First-principles data

K2TlVCl6 (P-1)
functional: r2SCAN+U+rVV10
field gradient Vzz (K): 0.98 ×10²¹ V/m²
field gradient's asymmetry (K): 0.60
quadrupole coupling size (K): 1.43 MHz
highest NQR line (K): 0.760 MHz
field gradient Vzz (Tl): 5.88 ×10²¹ V/m²
field gradient's asymmetry (Tl): 0.68

monoclinic VCsP2O7 (P21/c)
functional: r2SCAN+U
field gradient Vzz (Cs): -8.80 ×10²¹ V/m²
field gradient's asymmetry (Cs): 0.89
quadrupole coupling size (Cs): 0.730 MHz
highest NQR line (Cs): 0.143 MHz
field gradient Vzz (V): -9.09 ×10²¹ V/m²
field gradient's asymmetry (V): 0.09

tetragonal InZn3Pt4Ca2 (P-4m2)
functional: r²SCAN
field gradient Vzz (Ca): 1.01 ×10²¹ V/m²
field gradient's asymmetry (Ca): 0.20
quadrupole coupling size (Ca): 0.995 MHz
highest NQR line (Ca): 0.212 MHz
field gradient Vzz (In): -1.29 ×10²¹ V/m²
field gradient's asymmetry (In): 0.00

orthorhombic SnScAgSe3 (Cmcm)
functional: r²SCAN
field gradient Vzz (Sn): -11.6 ×10²¹ V/m²
field gradient's asymmetry (Sn): 0.82

tetragonal Mn3VTa2 (P4/mmm)
functional: r²SCAN
field gradient Vzz (Ta): 1.37 ×10²¹ V/m²
field gradient's asymmetry (Ta): 0.00
quadrupole coupling size (Ta): 105 MHz
highest NQR line (Ta): 22.5 MHz
field gradient Vzz (V): -1.15 ×10²¹ V/m²
field gradient's asymmetry (V): 0.00

tetragonal Ni15Fe4As (P4/mmm)
functional: r²SCAN
field gradient Vzz (As): 4.08 ×10²¹ V/m²
field gradient's asymmetry (As): 0.00
quadrupole coupling size (As): 30.7 MHz
highest NQR line (As): 15.4 MHz

rhombohedral In2CuPd4Sr (R-3m)
functional: r²SCAN
field gradient Vzz (Sr): -5.77 ×10²¹ V/m²
field gradient's asymmetry (Sr): 0.00
quadrupole coupling size (Sr): 42.6 MHz
highest NQR line (Sr): 7.10 MHz
field gradient Vzz (Cu): -1.61 ×10²¹ V/m²
field gradient's asymmetry (Cu): 0.00

monoclinic NiRb2HCl6 (C2/m)
functional: r2SCAN+U+rVV10
field gradient Vzz (Rb): 1.95 ×10²¹ V/m²
field gradient's asymmetry (Rb): 0.53
quadrupole coupling size (Rb): 6.30 MHz
highest NQR line (Rb): 3.29 MHz
field gradient Vzz (Ni): 9.73 ×10²¹ V/m²
field gradient's asymmetry (Ni): 0.00